Calculated properties

formula; symmetry; system; method; remark; calculated bandgap [eV]
Pb₄CGe₃; P-4m2; -; HSEsol+SOC; -; 0.0
MoSTe; R3m; -; evGW0@r²SCAN; -; 0.9
Mg₃ZnS₄; Cmmm; -; evGW@r²SCAN; -; 3.1
Ba₂PdPtTe₂; Pc; -; HSE; -; 0.7
Re₂GaC; R3m; -; LDA (VWN); -; 0.0
PbSnAs₂; I-42d; at the lattice parameters of CdSnAs₂; HSE; -; 0.0
InVSe2; P-6m2; -; HISS; -; 0.0
LaZnAl; C2/m; at the lattice parameters of LaNiAl; r²SCAN; -; 0.0
InGaBAs₃; Cm; at the lattice parameters of InGaBP₃; HSE; -; 0.8
RbLiMgSe₂; I-4m2; -; HSE; -; 3.5
NaYIn₂I₆; R3; -; r²SCAN+rVV10; -; 2.9
Al4Sb3As; R-3m; -; r²SCAN; -; 0.0
Cs₂Li₂MgZnS₄; C222; -; HSE; -; 4.1
stannite Cu₂HgGeTe₄; -; -; HLE16; doubtful: the gap is so narrow that the bands may be crossed or inverted; 0.1
HgGeF₆; R-3m; at the lattice parameters of HgHfF₆; r²SCAN; doubtful: it relaxed to a cell whose proportions differ from the given one's by over 8%; 3.1
SrCaHf₂O₆; Imm2; -; GGA-PBEsol; -; 4.0